Calculated properties

Pt2Mo-type VNi2 (Immm), -3% uniaxial strain along [010]; GGA-PBEsol; density of states within about 0.2 eV of the Fermi level: 0.856 states/eV per atom; mean Fermi velocity: 3.322 10⁵ m/s; energy relative to the unstrained cell: 4.392 meV/atom; uniaxial stress, positive in tension: -3.742 GPa
hexagonal ordered FeSe₀.₅Te₀.₅ (P-6m2, no. 187); GGA-PBE; density of states within about 0.2 eV of the Fermi level: 1.086 states/eV per atom; mean Fermi velocity: 2.738 10⁵ m/s; spin polarisation near the Fermi level: -44.50 %; largest spin moment on one atom: 2.233 μB
L10 PtPd (P4/mmm, no. 123); revPBE; density of states within about 0.2 eV of the Fermi level: 1.938 states/eV per atom; mean Fermi velocity: 3.121 10⁵ m/s
monoclinic TaNb₂TiC₄ (P2/m, no. 10), uniaxial strain ∥ [100]: +4.5%, transverse dimensions constant; r²SCAN; density of states within about 0.2 eV of the Fermi level: 0.346 states/eV per atom; energy relative to the unstrained cell: 36.62 meV/atom; uniaxial stress, positive in tension: 22.92 GPa